{"compound": "the reactant complex of the gas-phase reaction Al(CH3CH(CH3)O)(CH3)2 + HOSiH2OSiH2OH → Al(OSiH2OSiH2OH)(CH3)2 + CH3CH(CH3)OH", "system": "singlet; second reactant: a molecular model of a pair of neighbouring silanols; surface modeled: silica", "method": "PW6B95-D3(BJ)//ωB97X-D3(BJ)", "remark": "not checked against measurements", "enthalpy at 298 K relative to the separated reactants [kJ/mol]": -112.0}
{"compound": "encounter complex for gas-phase conversion of MoO2Cl2 and AlH(CH3)2 into MoH(O)2Cl and Al(CH3)2Cl by ligand exchange", "system": "singlet state", "method": "r2SCAN-D4//ωB97X-D3(BJ)", "remark": "not checked against measurements", "enthalpy at 298 K relative to the separated reactants [kJ/mol]": -86.0}
{"compound": "the reactant complex of the gas-phase ligand exchange SiH3N(CH3)2 + Al(N(CH3)2)3 → SiH2(N(CH3)2)2 + AlH(N(CH3)2)2", "system": "singlet", "method": "r2SCAN-D4//ωB97X-D3(BJ)", "remark": "not checked against measurements", "enthalpy at 298 K relative to the separated reactants [kJ/mol]": -84.4}
{"compound": "intermediate in the gas-phase ligand metathesis Nb(CH3O)5 + AlH3 → NbH(CH3O)4 + AlH2(CH3O)", "system": "spin multiplicity 1, containing both the breaking and the forming bonds", "method": "PW6B95-D3(BJ)//ωB97X-D3(BJ)", "remark": "not checked against measurements", "enthalpy at 298 K relative to the separated reactants [kJ/mol]": -171.0}
{"compound": "intermediate of the gas-phase ligand exchange MoH2Cp2 + AlCl3 → MoH2CpCl + AlCpCl2", "system": "spin multiplicity 1, containing both the breaking and the forming bonds", "method": "r2SCAN-D4//ωB97X-D3(BJ)", "remark": "not checked against measurements", "enthalpy at 298 K relative to the separated reactants [kJ/mol]": 23.2}
{"compound": "the reactant complex of the gas-phase ligand exchange SiCl(CH3)3 + AlH3 → SiHCl(CH3)2 + AlH2(CH3)", "system": "singlet", "method": "ωB97M-V//ωB97X-D3(BJ)", "remark": "not checked against measurements", "enthalpy at 298 K relative to the separated reactants [kJ/mol]": -45.9}
{"compound": "gas-phase adduct of RhCl(CO)2 with HCOOH preceding protonolysis to Rh(HCOO)(CO)2 and HCl", "system": "singlet state", "method": "r2SCAN-D4//ωB97X-D3(BJ)", "remark": "not checked against measurements", "enthalpy at 298 K relative to the separated reactants [kJ/mol]": -136.6}
{"compound": "the reactant complex of the gas-phase reaction Al(CH3)3 + Si(NH2)(OSiH3)3 → Al(CH3)2(NH2) + Si(CH3)(OSiH3)3", "system": "singlet; second reactant: a molecular model of an amino group on oxide; surface modeled: silicon oxynitride", "method": "r2SCAN-D4//ωB97X-D3(BJ)", "remark": "not checked against measurements", "enthalpy at 298 K relative to the separated reactants [kJ/mol]": -90.1}
{"compound": "the reactant complex of the gas-phase reaction WCl5 + Si(OH)(OSiH3)3 → W(OH)Cl4 + SiCl(OSiH3)3", "system": "doublet; second reactant: a molecular model of a lone silanol; surface modeled: silica", "method": "PW6B95-D3(BJ)//ωB97X-D3(BJ)", "remark": "not checked against measurements; strong spin-orbit coupling is left out", "enthalpy at 298 K relative to the separated reactants [kJ/mol]": -92.3}
{"compound": "gas-phase Al(CH3)2Cl + BH3 ligand-exchange product complex before dissociation into AlH(CH3)Cl and BH2CH3", "system": "singlet state", "method": "PW6B95-D3(BJ)//ωB97X-D3(BJ)", "remark": "not checked against measurements", "enthalpy at 298 K relative to the separated reactants [kJ/mol]": -149.9}
{"compound": "gas-phase adduct of InCl3 with CH3OH preceding protonolysis to In(CH3O)Cl2 and HCl", "system": "singlet state", "method": "PW6B95-D3(BJ)//ωB97X-D3(BJ)", "remark": "not checked against measurements", "enthalpy at 298 K relative to the separated reactants [kJ/mol]": -83.1}
{"compound": "the reactant complex of the gas-phase ligand exchange MoI4 + Al(CH3)3 → Mo(CH3)I3 + Al(CH3)2I", "system": "triplet", "method": "PW6B95-D3(BJ)//ωB97X-D3(BJ)", "remark": "not checked against measurements", "enthalpy at 298 K relative to the separated reactants [kJ/mol]": -28.8}
{"compound": "reactant complex of the gas-phase abstraction Ru(C6H6)(chd) + OH → Ru(cyclo[CH2CHCHCHCHCH])(C6H6) + H2O", "system": "doublet; chd: 1,3-cyclohexadiene", "method": "r2SCAN-D4//ωB97X-D3(BJ)", "remark": "not checked against measurements", "enthalpy at 298 K relative to the separated reactants [kJ/mol]": -156.0}
{"compound": "reactant complex of the gas-phase ligand exchange Cu(acac)2 + Zn(C2H5)2 → Cu(C2H5)(acac) + Zn(C2H5)(acac)", "system": "doublet; acac: acetylacetonate", "method": "ωB97M-V//ωB97X-D3(BJ)", "remark": "not checked against measurements", "enthalpy at 298 K relative to the separated reactants [kJ/mol]": -68.8}
{"compound": "encounter complex for gas-phase conversion of Ti(CH3)Cl3 and BH3 into TiH(CH3)Cl2 and BH2Cl by ligand exchange", "system": "singlet state", "method": "r2SCAN-D4//ωB97X-D3(BJ)", "remark": "not checked against measurements", "enthalpy at 298 K relative to the separated reactants [kJ/mol]": -151.8}
{"compound": "an intermediate of the gas-phase ligand exchange ZrF4 + Al(C2H5)3 → Zr(C2H5)F3 + Al(C2H5)2F", "system": "singlet, with both the old and the new bonds", "method": "r2SCAN-D4//ωB97X-D3(BJ)", "remark": "not checked against measurements", "enthalpy at 298 K relative to the separated reactants [kJ/mol]": -101.6}
{"compound": "reactant complex of the gas-phase oxidative addition MoCp2 + Si2H6 → Mo(SiH3)2Cp2", "system": "on the triplet surface", "method": "PBE0-D3(BJ)//ωB97X-D3(BJ)", "remark": "not checked against measurements", "enthalpy at 298 K relative to the separated reactants [kJ/mol]": -14.7}
{"compound": "gas-phase IrCl3 + BH3 ligand-exchange product complex before dissociation into IrHCl2 and BH2Cl", "system": "on the triplet surface", "method": "ωB97M-V//ωB97X-D3(BJ)", "remark": "not checked against measurements; strong spin-orbit coupling is left out", "enthalpy at 298 K relative to the separated reactants [kJ/mol]": -186.2}
{"compound": "pre-reactive complex of the abstraction Al(CH3)3 + OH → Al(CH2)(CH3)2 + H2O in the gas phase", "system": "S = 1/2", "method": "ωB97M-V//ωB97X-D3(BJ)", "remark": "not checked against measurements", "enthalpy at 298 K relative to the separated reactants [kJ/mol]": -217.9}
{"compound": "oxidative-addition intermediate for Ru(CH2CHCH2)2(g) + SiH2Cl2(g) → RuH(CH2CHCH2)2(SiHCl2)(g)", "system": "spin multiplicity 1, containing both the breaking and the forming bonds", "method": "r2SCAN-D4//ωB97X-D3(BJ)", "remark": "not checked against measurements", "enthalpy at 298 K relative to the separated reactants [kJ/mol]": -170.5}
{"compound": "pre-reactive complex for the oxidative addition reaction Co(CO)3 + SiH2Cl2 → CoH(SiHCl2)(CO)3 in the gas phase", "system": "S = 1/2", "method": "PW6B95-D3(BJ)//ωB97X-D3(BJ)", "remark": "not checked against measurements", "enthalpy at 298 K relative to the separated reactants [kJ/mol]": -31.8}
{"compound": "the reactant complex of the gas-phase reaction Hf(N(CH3)2)3Cp + SiH3OH → Hf(N(CH3)2)2(OSiH3)Cp + HN(CH3)2", "system": "singlet; second reactant: a molecular model of a lone silanol, in its smallest model; surface modeled: silica", "method": "PBE0-D3(BJ)//ωB97X-D3(BJ)", "remark": "not checked against measurements", "enthalpy at 298 K relative to the separated reactants [kJ/mol]": -51.7}
{"compound": "reactant complex of the gas-phase reaction Si(CH3)3(OCH3) + Si(OH)3(Si(OH)3) → Si(CH3)3(Si(OH)3) + Si(OH)3(OCH3)", "system": "singlet; second reactant: a molecular model of an oxygen vacancy, which is an Si-Si bond; surface modeled: silica", "method": "r2SCAN-D4//ωB97X-D3(BJ)", "remark": "not checked against measurements", "enthalpy at 298 K relative to the separated reactants [kJ/mol]": -41.3}
{"compound": "encounter complex for gas-phase conversion of MoOCl3 and SiH(CH3)3 into MoH(O)Cl2 and SiCl(CH3)3 by ligand exchange", "system": "S = 1/2", "method": "ωB97M-V//ωB97X-D3(BJ)", "remark": "not checked against measurements", "enthalpy at 298 K relative to the separated reactants [kJ/mol]": -52.9}
{"compound": "reactant complex of the gas-phase abstraction Ru(C6H6)(chd) + NH2 → Ru(cyclo[CH2CHCHCHCHCH])(C6H6) + NH3", "system": "doublet; chd: 1,3-cyclohexadiene", "method": "PBE0-D3(BJ)//ωB97X-D3(BJ)", "remark": "not checked against measurements", "enthalpy at 298 K relative to the separated reactants [kJ/mol]": -10.1}
{"compound": "gas-phase In(CH3)3 + AlCl3 ligand-exchange product complex before dissociation into In(CH3)2Cl and Al(CH3)Cl2", "system": "singlet state", "method": "PBE0-D3(BJ)//ωB97X-D3(BJ)", "remark": "not checked against measurements", "enthalpy at 298 K relative to the separated reactants [kJ/mol]": -169.6}
{"compound": "reactant complex of the gas-phase reaction CoCp(CO)2 + Si(OH)(NH2)3 → Co(OSi(NH2)3)(CO)2 + CpH", "system": "singlet; second reactant: a molecular model of a silanol on nitride; surface modeled: silicon nitride", "method": "PW6B95-D3(BJ)//ωB97X-D3(BJ)", "remark": "not checked against measurements", "enthalpy at 298 K relative to the separated reactants [kJ/mol]": -24.5}
{"compound": "gas-phase TaF5 + Al(C2H5)3 ligand-exchange product complex before dissociation into Ta(C2H5)F4 and Al(C2H5)2F", "system": "singlet state", "method": "PBE0-D3(BJ)//ωB97X-D3(BJ)", "remark": "not checked against measurements", "enthalpy at 298 K relative to the separated reactants [kJ/mol]": -164.7}
{"compound": "pre-reactive complex for the oxidative addition reaction Ni(CO)3 + Si2H6 → Ni(SiH3)2(CO)3 in the gas phase", "system": "singlet state", "method": "r2SCAN-D4//ωB97X-D3(BJ)", "remark": "not checked against measurements", "enthalpy at 298 K relative to the separated reactants [kJ/mol]": -54.3}
{"compound": "the product complex of the gas-phase ligand exchange Ir(CH2CHCH2)(CO)3 + BH3 → IrH(CO)3 + BH2CH2CHCH2", "system": "singlet", "method": "r2SCAN-D4//ωB97X-D3(BJ)", "remark": "not checked against measurements", "enthalpy at 298 K relative to the separated reactants [kJ/mol]": -95.2}
{"compound": "pre-reactive complex of the abstraction SnCl4 + SiH3 → SnCl3 + SiH3Cl in the gas phase", "system": "S = 1/2", "method": "PBE0-D3(BJ)//ωB97X-D3(BJ)", "remark": "not checked against measurements", "enthalpy at 298 K relative to the separated reactants [kJ/mol]": -18.4}
{"compound": "encounter complex for gas-phase conversion of WBr5 and BH3 into WHBr4 and BH2Br by ligand exchange", "system": "S = 1/2", "method": "PBE0-D3(BJ)//ωB97X-D3(BJ)", "remark": "not checked against measurements; strong spin-orbit coupling is left out", "enthalpy at 298 K relative to the separated reactants [kJ/mol]": -39.7}